Q: What does r²SCAN give for a neutral Ga vacancy in La3Ga3Mo2O12 in P1?
A: The change of the net moment by a vacancy is -1 μB.

Task: estimate the r²SCAN result for Li$_{13}$InNb$_{14}$O$_{28}$ in R3.
Answer: density 5.76 g/cm³, energy above competing phases 95 meV/atom and cohesive energy 5.91 eV/atom